{"compound": "Ru (0001), bare", "system": "reaction PhPO3H2 → C6H6O3P* + H* (by C-H scission; PhPO3H2 = phenylphosphonic acid), supercell area 1.01 nm², p_gas = 10 Pa", "method": "transition-state theory on r²SCAN+rVV10", "remark": "this method missed its lab check on sticking probabilities; assumes that the H is carried off; with estimated vibrations", "log10 of the site-normalised net rate (s⁻¹) at 150 °C, parallel reactions not considered": 4.1, "log10 of the site-normalised net rate (s⁻¹) at 250 °C, parallel reactions not considered": 4.3, "log10 of the site-normalised net rate (s⁻¹) at 350 °C, parallel reactions not considered": 4.2, "log10 of the site-normalised net rate (s⁻¹) at 450 °C, parallel reactions not considered": 4.2}
{"compound": "bare Cu(111)", "system": "reaction Ru(dmbd)(CO)3 → Ru(CO)3* + dmbd* (Ru(dmbd)(CO)3 = tricarbonyl(2,3-dimethylbutadiene)ruthenium) at a full inhibitor layer of pyridine (bound by pyridine → C5H4N* + ½ H2; 4.7 per nm²), 1.48 nm² cell, gas at 10 Pa", "method": "transition-state theory on rev-vdW-DF2//r²SCAN+rVV10", "remark": "not checked against measurements; a surface atom is drawn up, over an unknown barrier; from a constrained structure, not a true saddle; the final products' energy is unknown; with estimated vibrations", "log10 of the site-normalised net rate (s⁻¹) at 150 °C, parallel reactions not considered": -41.5, "log10 of the site-normalised net rate (s⁻¹) at 250 °C, parallel reactions not considered": -34.3, "log10 of the site-normalised net rate (s⁻¹) at 350 °C, parallel reactions not considered": -29.3}
{"compound": "methylated a-SiO2 (SiOCH model) with 2.8 Si-CH3 and 1.4 OH per nm²", "system": "reaction O-H* + HfCp2Cl2 → O-Hf(C5H5)Cl2* + CpH (HfCp2Cl2 = dichlorobis(cyclopentadienyl)hafnium), supercell area 1.45 nm², p_gas = 10 Pa", "method": "transition-state theory on optB88-vdW//r²SCAN+rVV10", "remark": "r2SCAN+rVV10 missed its lab check on sticking probabilities; a lower path may exist; one patch of a glass that a learned potential made; the slab may have a lower form; with estimated vibrations", "log10 of the site-normalised net rate (s⁻¹) at 150 °C, parallel reactions not considered": -3.5, "log10 of the site-normalised net rate (s⁻¹) at 250 °C, parallel reactions not considered": -3.3, "log10 of the site-normalised net rate (s⁻¹) at 350 °C, parallel reactions not considered": -3.2, "log10 of the site-normalised net rate (s⁻¹) at 450 °C, parallel reactions not considered": -3.1}
{"compound": "β-phase Si3N4(0001) covered by 6.0 OH and 6.0 NH per nm²", "system": "reaction N-H* + hexyne → N-(hexyne·H)* (hexyne = 3-hexyne), supercell area 1.50 nm², p_gas = 10 Pa", "method": "transition-state theory on HSE06-D3(BJ)//r²SCAN+rVV10", "remark": "r2SCAN+rVV10 missed its lab check on sticking probabilities; a higher saddle may lie on the way; an unconfirmed saddle; the slab has a lower form; with estimated vibrations", "log10 of the site-normalised net rate (s⁻¹) at 150 °C, parallel reactions not considered": -37.1, "log10 of the site-normalised net rate (s⁻¹) at 250 °C, parallel reactions not considered": -30.0, "log10 of the site-normalised net rate (s⁻¹) at 350 °C, parallel reactions not considered": -25.2, "log10 of the site-normalised net rate (s⁻¹) at 450 °C, parallel reactions not considered": -21.7}
{"compound": "W (110), bare", "system": "reaction [C5H7O2]* + Mo(cht)(CO)3 → [C5H7O2]Mo(cht)(CO)2* + CO (Mo(cht)(CO)3 = tricarbonyl(cycloheptatriene)molybdenum) at a full inhibitor layer of acetylacetone (enol) (bound by Hacac → C5H7O2* + ½ H2; 2.7 per nm²), supercell area 1.48 nm², p_gas = 10 Pa", "method": "transition-state theory on optB88-vdW//r²SCAN+rVV10", "remark": "not checked against measurements; a spectator ligand has slipped on or left its metal; from a constrained structure, not a true saddle; the product can fall back, so it assumes a further step that takes 1 s; with estimated vibrations", "log10 of the site-normalised net rate (s⁻¹) at 150 °C, parallel reactions not considered": -24.6, "log10 of the site-normalised net rate (s⁻¹) at 250 °C, parallel reactions not considered": -20.8, "log10 of the site-normalised net rate (s⁻¹) at 350 °C, parallel reactions not considered": -18.2}
{"compound": "a-HfO2 with a surface OH coverage of 6.7 per nm²", "system": "reaction SiMe3Cl → SiMe3* + Cl* (SiMe3Cl = chlorotrimethylsilane), supercell area 1.19 nm², p_gas = 10 Pa", "method": "transition-state theory on optB88-vdW//r²SCAN+rVV10", "remark": "r2SCAN+rVV10 missed its lab check on sticking probabilities; a lower path may exist; one patch of a glass that a learned potential made; the product can fall back, so it assumes a further step that takes 1 s; with estimated vibrations", "log10 of the site-normalised net rate (s⁻¹) at 150 °C, parallel reactions not considered": -3.0, "log10 of the site-normalised net rate (s⁻¹) at 250 °C, parallel reactions not considered": -2.6, "log10 of the site-normalised net rate (s⁻¹) at 350 °C, parallel reactions not considered": -2.5, "log10 of the site-normalised net rate (s⁻¹) at 450 °C, parallel reactions not considered": -3.7}
{"compound": "a-Al2O3 with a surface OH coverage of 7.2 per nm²", "system": "reaction OH* + BuCCH → C6H9* + H2O (BuCCH = 1-hexyne), supercell area 1.11 nm², p_gas = 10 Pa", "method": "transition-state theory on rev-vdW-DF2//r²SCAN+rVV10", "remark": "this method missed its lab check on sticking probabilities; includes a surface proton's move; one patch of a glass that a learned potential made; the slab has a lower form", "log10 of the site-normalised net rate (s⁻¹) at 150 °C, parallel reactions not considered": -14.6, "log10 of the site-normalised net rate (s⁻¹) at 250 °C, parallel reactions not considered": -11.4, "log10 of the site-normalised net rate (s⁻¹) at 350 °C, parallel reactions not considered": -9.3, "log10 of the site-normalised net rate (s⁻¹) at 450 °C, parallel reactions not considered": -7.7}
{"compound": "a-Ta2O5 with a surface OH coverage of 4.7 per nm²", "system": "reaction OH* + BuPO3H2 → O2P(OH)Bu* + H2O (BuPO3H2 = butylphosphonic acid), supercell area 1.27 nm², p_gas = 10 Pa", "method": "transition-state theory on ωB97M-V//r²SCAN+rVV10", "remark": "r2SCAN+rVV10 missed its lab check on sticking probabilities; a higher saddle may lie on the way; a lower path may exist; one patch of a glass that a learned potential made; the slab has a lower form; with estimated vibrations", "log10 of the site-normalised net rate (s⁻¹) at 150 °C, parallel reactions not considered": 2.0, "log10 of the site-normalised net rate (s⁻¹) at 250 °C, parallel reactions not considered": 4.2, "log10 of the site-normalised net rate (s⁻¹) at 350 °C, parallel reactions not considered": 4.3, "log10 of the site-normalised net rate (s⁻¹) at 450 °C, parallel reactions not considered": 4.2}
{"compound": "bare TiN(100) surface", "system": "reaction [C2H3O2]* + MoCp2H2 → H* + [C2H3O2]MoH(C5H5)2* (MoCp2H2 = bis(cyclopentadienyl)dihydridomolybdenum) at a full inhibitor layer of acetic acid (bound by AcOH → C2H3O2* + ½ H2; 5.6 per nm²), less one molecule per cell,, supercell area 1.78 nm², p_gas = 10 Pa", "method": "transition-state theory on rev-vdW-DF2//r²SCAN+rVV10", "remark": "not checked against measurements; a spectator ligand has slipped on or left its metal; from a constrained structure, not a true saddle; the constraint may raise the top; the product can fall back, so it assumes a further step that takes 1 s; with estimated vibrations", "log10 of the site-normalised net rate (s⁻¹) at 150 °C, parallel reactions not considered": -33.5, "log10 of the site-normalised net rate (s⁻¹) at 250 °C, parallel reactions not considered": -29.7, "log10 of the site-normalised net rate (s⁻¹) at 350 °C, parallel reactions not considered": -27.2}
{"compound": "bare Mo(110)", "system": "reaction Mo(CO)6 → Mo(CO)5* + CO* at a full inhibitor layer of HCOOH (bound by HCOOH → CHO2* + ½ H2; 7.2 per nm²), 1.54 nm² cell, gas at 10 Pa", "method": "transition-state theory on r²SCAN+rVV10", "remark": "not checked against measurements; the inhibitors move aside, over an unknown barrier; with estimated vibrations", "log10 of the site-normalised net rate (s⁻¹) at 150 °C, parallel reactions not considered": -34.8, "log10 of the site-normalised net rate (s⁻¹) at 250 °C, parallel reactions not considered": -28.8, "log10 of the site-normalised net rate (s⁻¹) at 350 °C, parallel reactions not considered": -24.8}
{"compound": "a-TiO2 with a surface OH coverage of 4.1 per nm²", "system": "reaction OH* + EtOH → OEt* + H2O (EtOH = ethanol), supercell area 1.46 nm², p_gas = 10 Pa", "method": "transition-state theory on HSE06-D3(BJ)//r²SCAN+rVV10", "remark": "r2SCAN+rVV10 missed its lab check on sticking probabilities; a lower path may exist; one patch of a glass that a learned potential made; the saddle may be that of another motion", "log10 of the site-normalised net rate (s⁻¹) at 150 °C, parallel reactions not considered": 2.3, "log10 of the site-normalised net rate (s⁻¹) at 250 °C, parallel reactions not considered": 2.6, "log10 of the site-normalised net rate (s⁻¹) at 350 °C, parallel reactions not considered": 2.8, "log10 of the site-normalised net rate (s⁻¹) at 450 °C, parallel reactions not considered": 2.8}